compound & system & functional & remark & Et − Ev (+2/+1), a-Si3N4 [eV] & Et − Ev (+2/0), a-Si3N4 [eV] \\
\hline
O vacancy near the SiO2/Si3N4 interface & within a-SiO2, 0.4 Å beyond interface 1, first shell of 2 Si & r2SCAN meta-GGA & one site in one model; one charge is only metastable; not converged with the cell's size; the same calculation in HSE06 missed its lab check & -0.47 & -0.72 \\